Calculated properties

CaMg3SiN4 (No. 88); r²SCAN; magnetization M: 0.00 Bohr magnetons per atom